DFT results

atomic Co adsorbed on Co/Si-terminated CoSi(100) precovered with 13.7 Si per nm², in-plane cell area 1.17 nm²; r2SCAN+rVV10//rev-vdW-DF2 (remark: the same calculation in rev-vdW-DF2 missed its lab check on clean surfaces; the energy of spin polarization is rev-vdW-DF2's; the slab's lower magnetic state isn't used); change in E_ads with respect to the pristine surface (positive = less strongly bound): -1.63 eV
pristine (0001) face of beta-Si3N4, band of the Si-N stretch of N bonded to Hf and two Si (mixed with the Hf-N stretch of N bonded to Hf and two Si; skeletal bend at Si bonded to four N; one mode per cell) at the reacting site after the step Hf(NEtMe)4 → Hf(NEtMe)3* + NEtMe*, in-plane cell area of 1.5 nm²; DFT-PBEsol (remark: such values missed their lab check in r2SCAN+rVV10; the product may have lower forms; less sure, as it couples to atoms that were held); wave number (harmonic): 742 cm^-1
gaseous AlBr2I, name: dibromoiodoaluminium; ωB97M-V without VV10//ωB97X-D3(BJ) (remark: not checked against measurements); mean static electronic polarisability: 15.0 Å3
amorphous phase of In-Ga-Zn-O with 5:1:6 cation stoichiometry, In atom (neighbours O at 2.06, 2.09, 2.22, 2.23 and 2.35 Å; nearest metal Zn at 3.26 Å; 2.27 Å from the defect) at an O vacancy (charge +1; the missing O was bonded to 4 In; nearest metals In at 1.7 Å, In at 2.2 Å, In at 2.3 Å, In at 2.4 Å and Zn at 3.7 Å); LAK on r2SCAN geometries (remark: not checked against measurements; a learned potential made the glass; it may ionize in a larger cell; the isotropic part lacks core polarization; this form is never the stable one in HSE06); isotropic hyperfine constant A_iso of ¹¹⁵In: 180 MHz; A_min(¹¹⁵In) (hyperfine principal value of smallest magnitude): 180 MHz; ¹¹⁵In hyperfine coupling tensor principal component (intermediate in magnitude): 180 MHz; A_max(¹¹⁵In) (hyperfine principal value of largest magnitude): 181 MHz
(110) face of bare tantalum, ordered monolayer of the carboxylic acid C9H18O2 (R-COOH → RCOO* + ½ H2, R = octyl), molecular coverage 3.72 nm⁻², 2 per periodic cell; rev-vdW-DF2 (remark: this kind of calculation missed its lab check; such changes were mostly too negative; a carboxylate has bent over, and binds through its carbon too); WF shift vs. uncoated substrate: -1.34 eV
Ni(iPr-amd) adsorbed on Al/Ni-terminated NiAl(110), iPr-amd: N,N'-diisopropylacetamidinate; rev-vdW-DF2; q_ads (Bader): -0.95 e; change in work function due to adsorption of one adsorbate per 1.64 nm²: -0.95 eV; maximum harmonic vibrational wavenumber of the adsorbate: 3156 cm^-1
6-cation-layer rutile (P42/mnm) TiO2(100) slab in vacuum, 2×2 cell, with 3 × (O replaced by 2 F) on each face per 54 Å² cell; r2SCAN+rVV10 (remark: not checked against measurements; these methods wrongly put other TiO2 phases below rutile); energy relative to the bulk rutile (P42/mnm) phase and free HF and H2O at 0 K: -77.4 meV per cation
amorphous phase of In-Ga-Zn-O with 4:2:3 cation stoichiometry, Zn atom (bonded to 4 O; to 5 O without the defect; 2.75 Å from the defect) at interstitial H (charge +1; as a hydroxyl; nearest metals Zn at 2.3 Å, Zn at 2.4 Å, Zn at 2.8 Å, In at 2.9 Å and Zn at 2.9 Å); DFT (r2SCAN) (remark: not checked against measurements; a learned potential made the glass; without the cell's charged background, about 0.2 eV higher per unit of positive charge; with the core hole its sign may differ); initial-state contribution to the Zn 1s binding energy shift from the average over Zn atoms in the defect-free film: 0.19 eV; defect-induced initial-state shift in the Zn 1s binding energy of the same atom: 0.33 eV
hexagonal SiC (P63mc), pure edge threading dislocation with b = 1/3⟨11-20⟩, 4H stacking, [0001] line with b = 1/3⟨11-20⟩, glide on (1-100), lowest-energy reconstruction found for the core, dipole array, core spacing 11 Å; HSE06 on r2SCAN geometries (remark: this method missed its lab check); highest occupied electronic state of the two cores, referenced to the bulk valence band edge (bulk Eg = 3.14 eV): 0.43 eV; lowest unoccupied level relative to the bulk VBM (over both cores, bulk band gap 3.14 eV): 2.33 eV
amorphous InGaZnO4 with an amorphous SiO2 overlayer, O atom (bonded to 2 Si at 1.67 to 1.68 Å and 1 In at 2.34 Å; 5.4 Å from the defect's centre; 2.9 Å into the amorphous SiO2 from the interface) at an O vacancy (charge +2; 1.3 Å into the amorphous InGaZnO4 from the interface) in a stack; HSE06 ΔSCF (remark: atoms' shifts narrowly missed their lab check; one small model of the interface; includes a wider rearrangement of the stack; atoms move off their sites; includes this model's interface dipole; not converged with the cell's size); core-level shift (CLS) of O 1s from its mean binding energy inside the pristine (defect-free) amorphous InGaZnO4: 2.74 eV
Mo80O20 (amorphous), melt-quench model; DFT-PBEsol (remark: a learned potential made the glass); density of states at the Fermi level: 0.68 states/(eV atom)
isolated neutral Se–Mo atom pair, lowest electronic state found, relative to the separated-atom limit; scalar-relativistic PBE0 (remark: not checked against measurements); interaction energy at a separation of 0.7 Å: 670.5 eV; interaction energy at a separation of 0.8 Å: 413.3 eV; interaction energy at a separation of 0.9 Å: 264.0 eV; interaction energy at a separation of 1 Å: 170.4 eV; interaction energy at a separation of 1.1 Å: 110.3 eV; interaction energy at a separation of 1.2 Å: 71.51 eV
2×1 reconstruction of the clean Si(001) surface, reaction SiH2Cl2(g) → SiHCl2* + H* (dissociative adsorption) at neighbouring atoms of two dimers in one row (bare Ge and bare Ge), A = 2.36 nm² per surface cell; RPBE//r2SCAN+rVV10 (remark: r2SCAN+rVV10 missed its lab check on barriers; a state with two lone dangling bonds may have a lower, spin-polarized form); activation energy from the adsorbed state: 0.51 eV; ETS relative to separated reactants: 0.70 eV; activation energy of the reverse reaction: 1.26 eV; energetic span δE, max(Ej − Ei) with state j after state i: 0.70 eV
Cr-doped monoclinic HfO2 (P21/c) with Cr on 18.8% of cation sites and charge-compensating vacancies on 4.69% of O sites, 0 GPa, Hf26Cr6O61 quasirandom supercell, single configuration; DFT-PBEsol; average clamped static dielectric constant: 18.2; smallest eigenvalue of the static εr tensor at zero strain change: 15.5; middle principal static relative permittivity at fixed strain: 19.0; largest principal low-frequency dielectric constant, clamped (fixed strain): 20.0
amorphous Ga2O3, O atom (neighbours Ga at 1.86 Å (which has 5 O), Ga at 1.87 Å (4 O), Ga at 1.90 Å (4 O); 2.38 Å from the defect) at an O vacancy holding one H (charge +1; as H on metal; the missing O was bonded to 4 Ga; nearest metals Ga at 1.8 Å, Ga at 2.1 Å, Ga at 2.2 Å, Ga at 2.3 Å and Ga at 3.4 Å); LAK on r2SCAN geometries (remark: such values missed their lab check; a learned potential made the glass); oxygen-17 quadrupolar coupling C_Q: 7.01 MHz; asymmetry parameter η of the electric field gradient tensor: 0.15
isolated neutral Pd–Ba atom pair, lowest state found, impact parameter b = 0, vs. Ecm; scalar-relativistic PBE0 (remark: not checked against measurements); turning-point distance for a collision energy of 1000 eV: 0.724 Å; turning-point distance for a collision energy of 3000 eV: 0.524 Å
wurtzite-phase ZnO(0001) layer between two rhodium (111) contacts held at the same potential, single-domain film of 8 cation layers, sharp interfaces, fcc Rh electrodes strained to the film lattice, layer 1 at the interface P points away from; r2SCAN+rVV10 (remark: not checked against measurements); cation–anion polar displacement along the film normal in cation plane 1: 0.61 Å; cation–anion polar displacement along the film normal in cation plane 2: 0.64 Å; cation–anion polar displacement along the film normal in cation plane 3: 0.64 Å; cation–anion polar displacement along the film normal in cation plane 4: 0.64 Å; cation–anion polar displacement along the film normal in cation plane 5: 0.64 Å; cation–anion polar displacement along the film normal in cation plane 6: 0.64 Å
Ru2Al3 (I4/mmm, #139), Cl incorporated on the Al sublattice, Al 2a site; RPBE + defect scattering theory (remark: not checked against measurements); average residual resistivity per at.% over crystal directions, dilute limit: 34.9 μΩ cm per at.%
amorphous SiO2 with 4.1×10¹⁴ OH/cm², reaction [C4H10O2Si]H* + HfCl4 → [C4H10O2Si]HfCl3* + HCl at a full inhibitor layer of butyltrihydroxysilane (bound by Si(nBu)(OH)3 + H* → SiC4H11O2* + H2O; 2.8 per nm²), less one molecule per cell,, in-plane cell area 1.45 nm², pressure of the gas 10 Pa; transition-state theory on r2SCAN+rVV10 (remark: not checked against measurements; one patch of a glass that a learned potential made; the slab has a lower form; with estimated vibrations); log10(r_net / s⁻¹) per site at 150 °C, competing reactions neglected: 3.9; log10(r_net / s⁻¹) per site at 250 °C, competing reactions neglected: 4.1; log10(r_net / s⁻¹) per site at 350 °C, competing reactions neglected: 4.1
CH3OH adsorbed on Si-terminated C49-TiSi2(021) (axes a < c < b); RPBE//rev-vdW-DF2 (remark: the same calculation in rev-vdW-DF2 missed its lab check); adsorption energy E_ads (negative = bound): -0.06 eV; energy of formation from CH4(g), H2O(g) and H2(g): 1.23 eV
ligand redistribution RhCl(CO)2(g) + Al(C2H5)3(g) → Rh(C2H5)(CO)2(g) + Al(C2H5)2Cl(g); r2SCAN-D4//ωB97X-D3(BJ) (remark: not checked against measurements); ΔrH(298 K): -106.1 kJ/mol
amorphous phase of In-Ga-Zn-O with 1:1:2 cation stoichiometry, Zn atom (bonded to 5 O; 3.59 Å from the defect) at an O vacancy (charge +2; the missing O was bonded to 2 In and 2 Zn; nearest metals Zn at 2.0 Å, In at 2.4 Å, In at 2.4 Å, Zn at 3.0 Å and Ga at 3.4 Å); LAK on r2SCAN geometries (remark: such values missed their lab check; a learned potential made the glass; includes a lasting rearrangement of the glass); ⁶⁷Zn NMR quadrupolar coupling parameter C_Q: 26.5 MHz
initially bare bixbyite In2O3(111), after replacing 1.7 O per nm² by S, surface area of 1.78 nm² per cell; r2SCAN+rVV10; energy of the highest occupied electronic state in the slab's upper half, with the vacuum level at zero: -6.54 eV; LUMO energy of the top half of the slab with respect to the vacuum level: -5.29 eV
hexagonal LuPtSn (P-62m); DFT (r2SCAN); a-axis lattice constant: 7.402 Å; cell parameter along the c axis: 3.946 Å; vs expt.: a = 7.382, c = 3.902 Å (Fe2P type)